Computed values

| compound | space group | system | method | remark | result |
|---|---|---|---|---|---|
| cubic niobium | Im-3m | freestanding (110) thin film (t = 0.7 nm), 3-atomic-layer slab, ordered F adsorption on the top side at a coverage of 6.4 × 10¹⁴ atoms/cm² | PBEsol on rescaled r²SCAN geometries | this method missed its lab check on elements' work functions | electron work function W, mean of the top and bottom sides 4.49 eV |
| an adlayer of CH3 on Ir(100) | - | 1.19 nm² cell | rev-vdW-DF2 | - | eΦ at an adsorbate coverage of 6.7 per nm² 4.90 eV; average Bader charge per adsorbate at a coverage of 6.7 nm⁻² -0.14 e; eΦ at an adsorbate coverage of 8.4 per nm² 4.79 eV; average Bader charge per adsorbate at a coverage of 8.4 nm⁻² -0.14 e; eΦ at an adsorbate coverage of 10.1 per nm² 4.49 eV; average Bader charge per adsorbate at a coverage of 10.1 nm⁻² -0.16 e |
| an adlayer of CN on Al/Cu-terminated θ-CuAl2(101) | - | 1.41 nm² cell | rev-vdW-DF2 | the surface itself rearranges | eΦ at an adsorbate coverage of 4.3 per nm² 4.75 eV; average Bader charge per adsorbate at a coverage of 4.3 nm⁻² -1.03 e |
| initially bare Ag(111), after adsorbing 20.8 F per nm² | - | 0.86 nm² cell | r²SCAN+rVV10 | a rebuilt layer, which a real surface needn't reach; this method missed its lab check on level shifts | surface work function 7.01 eV; change in work function from the unmodified surface 2.51 eV |
| ZrN(100) surface carrying 2.4 adsorbed chlorine atoms per nm², with no adsorbates beforehand | - | periodic surface cell, 0.84 nm² in area | r²SCAN+rVV10 | - | surface work function 4.48 eV; change in work function from the unmodified surface 2.19 eV |
| cubic hafnium nitride | Fm-3m | free-standing [100] nanowire (d = 1.02 nm), Hf16N16 per period, 32 atoms in total | r2SCAN | this method missed its lab check on elements' work functions | Φ 2.29 eV |
| Ta2Si | I4/mcm | free-standing 1.76 nm thick (101) film, 27 atomic layers, both faces Ta-terminated and cut 0.34 Å above the next Si layer | PBEsol on rescaled r²SCAN geometries | this method missed its lab check on elements' work functions | Φ 4.09 eV |
| an adlayer of Al(CH3) on Rh(100) | - | 1.16 nm² cell | rev-vdW-DF2 | lies above a mixture of thinner and denser layers in rev-vdW-DF2 | eΦ at an adsorbate coverage of 3.4 per nm² 5.03 eV; average Bader charge per adsorbate at a coverage of 3.4 nm⁻² 1.24 e; eΦ at an adsorbate coverage of 5.2 per nm² 5.00 eV; average Bader charge per adsorbate at a coverage of 5.2 nm⁻² 1.23 e |